compound, space group, functional, elastic tensor component C33 [GPa], elastic tensor component C44 [GPa], Poisson's ratio (Voigt–Reuss–Hill average), longitudinal sound velocity v_l (polycrystalline) [km s⁻¹], isotropic aggregate V_S [km s⁻¹], θ_D from elastic constants [K]
V3Mo2, R-3m, DFT-HSE06, 292.6, 112.2, 0.339, 6.527, 3.221, 447.7